First-principles data

MgCrN2 (P63/mmc) by r²SCAN -> net spin moment 0.00 Bohr magnetons per atom
MoCr2Rh5 (I4/mmm) by r²SCAN -> net spin moment 0.00 Bohr magnetons per atom
GdVO4 (gadolinium vanadate) (I41/a) by r²SCAN -> net spin moment 0.00 Bohr magnetons per atom
Y2MgRhO6 (R3) by r²SCAN -> net spin moment 0.00 Bohr magnetons per atom
NbPd5As (P4/mmm) by r²SCAN -> net spin moment 0.07 Bohr magnetons per atom
Cs2Br3Cl6 (C2/c) by r2SCAN+rVV10 -> net spin moment 0.09 Bohr magnetons per atom
ZrMo3Fe8 (P3m1) by r²SCAN -> net spin moment 1.72 Bohr magnetons per atom
CeHPo (P-6m2) by r²SCAN -> net spin moment 0.00 Bohr magnetons per atom
YbReN3 (C2/c) by r²SCAN -> net spin moment 0.00 Bohr magnetons per atom
CuCr2O7·2H2O (P21/c) by r2SCAN+U+rVV10 -> net spin moment 0.06 Bohr magnetons per atom
NpO2Br2 (I4/mmm) by r2SCAN+rVV10 -> net spin moment 0.00 Bohr magnetons per atom
KCu2CrCl8 (P-1) by r2SCAN+U+rVV10 -> net spin moment 0.00 Bohr magnetons per atom
SrCrIrP2 (I-4m2) by r²SCAN -> net spin moment 0.00 Bohr magnetons per atom
LaFeO4 (I41/amd) by r2SCAN+U -> net spin moment 0.50 Bohr magnetons per atom
Fr2KU2Si4O14 (Cmmm) by r2SCAN+U -> net spin moment 0.00 Bohr magnetons per atom
Ti5ZnGa3 (P63/mcm) by r²SCAN -> net spin moment 0.00 Bohr magnetons per atom
RhPd2Cu (R3m) by r²SCAN -> net spin moment 0.39 Bohr magnetons per atom
CaEuBi (I4/mmm) by r2SCAN+rVV10 -> net spin moment 0.00 Bohr magnetons per atom
Nb9MoO25 (C2) by r2SCAN+U -> net spin moment 0.03 Bohr magnetons per atom
Na2CrCl4 (P21/c) by r2SCAN+U -> net spin moment 0.00 Bohr magnetons per atom
KCaUCl6 (P-31c) by r2SCAN+U -> net spin moment 0.33 Bohr magnetons per atom
FeSn2V3(PO4)6 (P1) by r2SCAN+U -> net spin moment 0.00 Bohr magnetons per atom
Gd2ZnO4 (C2/m) by r²SCAN -> net spin moment 0.00 Bohr magnetons per atom
NiCoFeF6 (P42nm) by r2SCAN+U -> net spin moment 0.00 Bohr magnetons per atom